First-principles data

Task: estimate the r2SCAN+rVV10 result for AlMe adsorbed on bare Cu(111) (coverage 1.14 per nm², intact).
Answer: shortest Al-Cu bond length between adsorbate and surface 2.40 Å, largest change in Al-C bond length on adsorption -0.041 Å and largest change in C-H bond length on adsorption -0.004 Å

Q: What does rev-vdW-DF2 give for AlH3(N(CH3)3) adsorbed on Al-terminated θ-CuAl2(001)?
A: The minimum adsorbate–surface Al–Cu distance is 2.61 Å, the nearest-neighbor distance from adsorbate Al to surface Al is 2.65 Å, the minimum adsorbate–surface H–Al distance is 1.73 Å, the d_Al–N of the adsorbed species is 2.11 Å, the d_C–N of the adsorbed species is 1.48 Å and the maximum Al–H bond distance in the adsorbate is 1.82 Å.